Calculated properties

[r²SCAN] cubic copper(I) oxide (Pn3̄m, no. 224), Bi_{Cu} (remark: the spin is unsure): local magnetic moment on the Bi atom in charge state -1, within its PAW sphere = 0.26 μ_B